DFT results

We ran LAK on r2SCAN geometries on a Zn atom (bonded to 4 O; 3.29 Å from the defect) at an O vacancy holding one H (charge +1; as H on metal; the missing O was bonded to 1 In and 2 Ga; nearest metals Ga at 1.8 Å, Ga at 1.8 Å, In at 2.2 Å, Zn at 3.4 Å and In at 3.4 Å) in InGaZnO4 (amorphous, low density, 5.53 g/cm³) (remark: such values missed their lab check; a learned potential made the glass) and found that its ⁶⁷Zn NMR quadrupolar coupling parameter C_Q is 16.8 MHz.